compound	case	theory	adhesion energy between the two layers [J m-2]
MoSeTe	two-dimensional crystal, two monolayers in the same orientation, selenium above tellurium	PBE+D3(BJ)	0.361
Cd2AsI	two-dimensional crystal, bilayer, one layer rotated by 180°, I at the hollow site	PET-OMat-S+D3(BJ) (machine-learned potential)	0.272
Cd2PCl	two-dimensional crystal, double layer, interlayer rotation 180°, Cd–Cd eclipsed across the interface	PBE+D3(BJ)	0.180
WS2	sheet, two layers, parallel, S over W	LDA	0.196
ScSbSe2Te	two-dimensional crystal, double layer, interlayer rotation 180°, Te at the Se top site	PET-MAD-S 1.6+D3(BJ) (machine-learned potential)	0.241
Sb2SeTe2	sheet, two layers, turned 180°, Te over Se	MACE-MPA-0+D3(BJ) (machine-learned potential)	0.268
SnS2	sheet, two layers, parallel, S over S	LDA	0.066
Bi2SeTe2	sheet, two layers, parallel, Te over Bi	LDA	0.223
InS	two-dimensional crystal, double layer, interlayer rotation 180°, S at the In top site	optB88-vdW	0.329
CdF2	sheet, two layers, turned 180°, F over Cd	LDA	0.511